Simulation summary

| Crystal | Space group | System | Functional | Result |
|---|---|---|---|---|
| Ni4ZrHfB4 | Cmmm | - | vdW-DF | mean density of states in a window of roughly ±0.4 eV centred on EF 0.561 states/eV per atom |
| InPt2F8 | C2/m | - | r2SCAN+SOC | mean density of states in a window of roughly ±0.4 eV centred on EF 0.224 states/eV per atom |
| PbGeP2 | I-42d | - | DFT (PBEsol) | mean density of states in a window of roughly ±0.4 eV centred on EF 0.113 states/eV per atom; Γ-point frequency of the computational cell's topmost phonon branch 372.9 cm^-1 |
| Al9Pt2Sr | P6/mmm | cell parameters taken from SrCo2Al9 | rMS-RPBEl | mean density of states in a window of roughly ±0.4 eV centred on EF 0.352 states/eV per atom |